Calculated properties

Al3Sc (Pm-3m, cubic), L12 structure, equal triaxial tension by PBEsol (remark: past the first instability in r2SCAN) -> hydrostatic tensile stress (at 12% mean linear strain) 14.8 GPa, hydrostatic tensile stress (at 14% mean linear strain) 15.1 GPa, hydrostatic tensile stress (at 16% mean linear strain) 15.2 GPa, hydrostatic tensile stress (at 18% mean linear strain) 15.0 GPa, hydrostatic tensile stress (at 20% mean linear strain) 14.7 GPa
GaSb (F-43m, cubic), under isotropic tensile stress by r²SCAN -> hydrostatic tensile stress (at 12% mean linear strain) 7.93 GPa, hydrostatic tensile stress (at 14% mean linear strain) 8.02 GPa, hydrostatic tensile stress (at 16% mean linear strain) 8.00 GPa, hydrostatic tensile stress (at 18% mean linear strain) 7.83 GPa